Crystal & Space group & System & Functional & Result \\
\hline
YGaCO & R$\bar{3}$m, #166 & - & DFT-LDA & hole mass (harmonic mean over directions) 0.295 m_e \\
KYRuH$_{6}$ & F$\bar{4}$3m, #216 & - & PBE0 & bulk modulus 64 GPa \\
CsBC & P6$_{3}$/mmc, #194 & - & HSEsol & calculated smallest direct gap 0.694 eV \\
wurtzite zinc monosulfide & - & [1$\bar{1}$00], [0001] shear strain component = +6.75% & vdW-DF3-opt2 & energy relative to the unstrained cell 7.520 meV/atom; shear stress 1.804 GPa \\